Calculated properties

compound & system & method & result \\
\hline
ligand-exchange pathway from Ta(CH$_3$)$_3$Br$_2$ + Al(CH$_3$)$_3$ to Ta(CH$_3$)$_4$Br + Al(CH$_3$)$_2$Br in the gas phase & - & ωB97X-D3(BJ) & r(Ta–Br) of the reacting bond in the first reactant 2.47 Å; Mayer bond order of the first reactant's reacting tantalum–bromine bond 1.09; Hirshfeld atomic charge on tantalum in reactant 1 0.65 e; internuclear distance of the reacting Al–C bond in the second reactant 1.96 Å; BO_Mayer(Al–C) of the reacting bond in reactant 2 1.05; Al Hirshfeld charge (reactant 2) 0.59 e \\
gas-phase ligand-exchange TS for TaH$_3$Br$_2$ + SiH$_4$ → TaH$_4$Br + SiH$_3$Br & singlet path & ωB97X-D3(BJ) & Ta···Br separation in the bond undergoing cleavage 2.65 Å; order of the breaking tantalum-bromine bond from Mayer analysis 0.56; Si···H separation in the bond undergoing cleavage 1.63 Å; order of the breaking silicon-hydrogen bond from Mayer analysis 0.52; Ta-H distance (forming bond) 1.87 Å; Mayer bond order (MBO) of the Ta–H bond being formed 0.40 \\